crystal; symmetry; functional; result; experiment
InTi4As3; P63/mmc; r2SCAN meta-GGA; "a-axis length 3.595 Å; c-axis lattice parameter 26.24 Å; mass density 6.006 g/cm³; average nearest-neighbor distance ⟨dNN⟩ 2.581 Å; distance from indium to the closest atom in its first coordination shell 2.964 Å; d_max from In to its first coordination shell 2.964 Å"; -
CuSrTe2; Cmcm; r2SCAN meta-GGA; calculated electronic band gap 0.00 eV; -
Ni2ZrSrSb2; R3m; SevenNet-0 (machine-learned potential); E_f -0.71 eV per atom; -
Ge2Sn3ZnO6; P4mm; r²SCAN+rVV10; "mass density 5.852 g/cm³; average nearest-neighbor distance ⟨dNN⟩ 2.090 Å; a-axis length 3.738 Å; c-axis lattice parameter 13.46 Å; mean bond length between the Ge site and its 4 nearest neighbours 2.095 Å"; -
FeNi3; I4/mmm; MS1; "mean Fermi speed 3.222 10⁵ m/s; degree of spin polarisation around EF -60.04 %; largest local spin magnetic moment μ_spin 3.040 Bohr magnetons"; FeNi3 (Pm-3m): ordered moment 3 μB (for Fe, ordered alloy, approximate value, neutron scattering)
Sn2S3Se; P-1; r²SCAN+D3(BJ); volume per atom 23.9 A^3/atom; -
ZnHgCd2Te4; Cm; Stillinger-Weber (force field); volume per atom 32.4 A^3/atom; -
CHN5Te3; Cc; r²SCAN+D3(BJ); volume per atom 17.1 A^3/atom; -